An O atom (bonded to 2 In and 2 Zn; 3.36 Å from the defect) at interstitial H (charge -1; as a hydroxyl; nearest metals In at 2.2 Å, Zn at 2.3 Å, Zn at 2.3 Å, Zn at 2.5 Å and Zn at 2.8 Å) in amorphous In-Zn oxide (In:Zn = 1:1) was studied in r2SCAN (remark: not checked against measurements; a learned potential made the glass; it may ionize in a larger cell; metals trap two of the electrons, and in HSE06 such forms are almost never as stable as charge +1; without the cell's charged background, about 0.2 eV higher per unit of positive charge; with the core hole its sign may differ), where its initial-state chemical shift of the O 1s binding energy from its mean in the defect-free film equals 0.28 eV and its ΔEB(O 1s, initial state) with respect to the same site in the defect-free cell equals -0.03 eV.
the Σ = 5 [001] symmetric tilt boundary on (310) in face-centered cubic Ir (44-site bicrystal, 3.9 Å wide at its narrowest, GBs every 14 Å, 450 eV basis cutoff, strained along the GB normal at 0 K with lateral lattice constants fixed, ε = 0 at the pristine bicrystal length, positive = tensile) was studied in PBEsol, where its σnn(ε = 0%) equals 0.3 GPa, its σnn(ε = 3%) equals 15.8 GPa, its σnn(ε = 6%) equals 27.8 GPa, its σnn(ε = 9%) equals 36.5 GPa and its σnn(ε = 9.75%) equals 38.1 GPa.
Within r2SCAN, an In atom (bonded to 6 O at 2.14 to 2.42 Å) in amorphous In-Ga oxide (In:Ga = 1:2) (defect-free, quenched sample 8) (remark: such values missed their lab check, which had only other elements; a learned potential made the glass; the sign means little, as η is near 1) is found to have a C_Q(¹¹⁵In) of -169 MHz and a ηQ of 0.95.
Within HSE06, an O vacancy with one H 4.0 Å away (charge 0; as H on metal; the missing O was bonded to 2 In and 2 Zn; the metals nearest to the vacant site are Ga at 1.8 Å, In at 2.0 Å, Zn at 2.1 Å, Zn at 2.8 Å and Zn at 3.3 Å) in amorphous InGaZnO_x (In/Ga/Zn molar ratio 1/1/2) (remark: not checked against measurements; a learned potential made the glass; a separate and much higher structure than the next lower charge's) is found to have an energy relative to the average of the two neighboring charge states (positive if this form is never stable) of 2.00 eV.
ring-closed CH2CH2CH2CH2CH adsorbed on the silicon-terminated (110) face of Mo5Si3 was studied in rev-vdW-DF2 (remark: this method missed its lab check), where its formation energy (reference species: CH4(g), H2(g)) equals 3.30 eV.
Within HSE06 ΔSCF on r²SCAN geometries, an O atom (neighbours Ga at 1.88 Å (which has 4 O), Zn at 2.06 Å (4 O), Zn at 2.12 Å (5 O), In at 2.25 Å (6 O)) in amorphous InGaZnO_x (In/Ga/Zn molar ratio 5/1/3) (defect-free quenched configuration #6) (remark: not checked against measurements; a learned potential made the glass) is found to have an O 1s BE shift vs. mean O BE of the defect-free film of 0.30 eV.
A C atom (in CH3; bonded to 3 H, and to 3 Co of the surface) of reacted AlHMe2 (split into CH3Al (on Co), H (on Co) and CH3 (on Co)) on bare Co(0001) surface (adsorbate coverage of 1.19 per nm²) was studied in r²SCAN on r²SCAN+rVV10 geometries (remark: other products may be lower), where its Bader charge on C in the ground state equals -0.45 e, its atoms-in-molecules (AIM) charge on C with the core vacancy present and its charge counted equals -1.24 e and its adsorbate Bader electron gain in the core-hole state (overstates charge transfer) equals 0.64.
S-substituted 2H-MoSe2 (P63/mmc, 6.25% of the Se sublattice, 2.0×10²¹ dopants/cm³) (bulk layered material, ordered neutral dopants, lattice constants fixed at pristine r2SCAN+rVV10 values, SOC neglected) was studied in LAK on r²SCAN+rVV10 geometries (remark: the same calculation in HSE06 missed its lab check), where its theoretical shift in bandgap energy from the undoped to the doped crystal (host-like band edges) equals -0.004 eV.
Within r²SCAN+rVV10, a surface Ga atom (bonded to 5 O, and to O of the adsorbate; 1.8 Å below the adsorbate-free surface's top heavy atom) beside the adsorbed product of the step O-GaEt2* + H2O → O-GaEt(OH)* + C2H6 (earlier: GaEt3 binds at O-H and loses Et as C2H6) on hydroxylated β-Ga2O3(010) (5.8 terminal OH/nm², 5.8 bridging OH/nm²) (adsorbate coverage of 0.73 per nm²) (remark: the product may have lower forms) is found to have a smallest bond length d(Ga–O) of 1.89 Å, a d_max(Ga–O) of 2.07 Å and a Ga–O bond length to the adsorbate of 2.09 Å.
Within r2SCAN, α-Ga2O3 (R-3c) with Ce on 3.12% of the Ga sites (1.3×10²¹ cm⁻³) (periodic array of neutral dopants, at the undoped r2SCAN lattice) (remark: not checked against measurements; dopant states pin the Fermi level, so the carrier count is an estimate) is found to have a difference in Fermi level depth in the conduction band (with SOC minus without, undoped host, rigid bands, equal electron count) of 0.000 eV.
A C atom (in C2H6Pt; bonded to 3 H and Pt) of reacted Pt(MeCp)Me3 (split into C2H6Pt (on Ni and Si), C6H7 (on Ni and Si) and CH3 (on Si)) on clean NiSi(010) (Pnma setting, b the shortest axis) (adsorbate coverage of 0.89 per nm²) was studied in r²SCAN on r²SCAN+rVV10 geometries (remark: the thin slab distorts; the surface is metastable, as it has a lower form; other products may be lower), where its Bader charge on C in the ground state equals -0.15 e, its atoms-in-molecules (AIM) charge on C with the core vacancy present and its charge counted equals -1.08 e and its adsorbate Bader electron gain in the core-hole state (overstates charge transfer) equals 0.82.
Within r2SCAN, an In atom (bonded to 6 O; to 5 O without the defect; 3.82 Å from the defect) at interstitial H (charge -1; as a hydroxyl; nearest metals In at 2.6 Å, Zn at 2.6 Å, Zn at 2.6 Å, In at 2.7 Å and In at 2.8 Å) in amorphous In-Ga-Zn oxide (In:Ga:Zn = 2:1:2) (remark: such values missed their lab check, which had only other elements; a learned potential made the glass; it may ionize in a larger cell; metals trap two of the electrons, and in HSE06 such forms are almost never as stable as charge +1) is found to have a C_Q(¹¹⁵In) of 239 MHz and a ηQ of 0.80.
Within r²SCAN molecular dynamics, one impact of a neutral 75 eV Ar atom on bare (0001) surface of β-Si3N4 in a reconstructed form (normal incidence, aim offset 0.1 Å from the highest Si atom, miss distances 0.10 Å from Si 0.6 Å under the top and 1.66 Å from N at the top, slab 0 K, depth below the host's highest atom, negative above) (remark: one trajectory, not a mean) is found to have a ΔE_pot at 34.6 fs of 32.79 eV, a ΔE_pot at 61 fs of 43.00 eV, a ΔE_pot at 84.7 fs of 39.59 eV, a ΔE_pot at 108.2 fs of 31.36 eV, a ΔE_pot at 130.5 fs of 28.68 eV and a ΔE_pot at 171.8 fs of 22.52 eV.
Within r²SCAN on r²SCAN+rVV10 geometries, a substrate-free ZrO2 film with a thickness of 6 cation layers, cut parallel to the (100) plane of the polar Pca21 crystal (polar axis along c, 1×2 supercell, clean surfaces, 1 Ba substituting for Zr in the outermost cation layer, 1 O vacancy, both per 51 Å² supercell) (remark: not checked against measurements; the doped film is only metastable) is found to have a doping energy per Ba atom, rock-salt BaO source and m-ZrO2 sink of -1.079 eV per Ba and a vacuum-level offset of the doped film minus that of the undoped film (dopant-side face relative to the opposite face) of -1.75 eV.
Si on P's site in zinc-blende GaP (F-43m) (charge 0, spin 1/2, about Cs symmetry, nucleus: P with 4 Ga at 2.34 to 2.37 Å, 3.91 Å from the atom with the most spin) was studied in HSE06 (remark: probably depends on the cell's size; sensitive to the k-mesh), where its Voronoi atomic spin population ρ equals 0.027 electrons, its site-projected net spin of s character (PAW sphere) equals 0.001 electrons, its PAW-sphere p spin population of the atom equals 0.017 electrons and its integrated d spin density inside the atomic PAW sphere equals 0.001 electrons.
SiHN(CH3)2* → SiN(CH3)2* + H* on Co/Si-terminated CoSi2(110) was studied in optB88-vdW//rev-vdW-DF2 (remark: the same calculation in rev-vdW-DF2 missed its lab check), where its reaction barrier measured from the adsorbed reactant equals 0.25 eV.